First-principles data

We ran DFT-r2SCAN on Fe2Mn5S8 [I4/mmm] and found that its ΔHf is -0.83 eV/atom.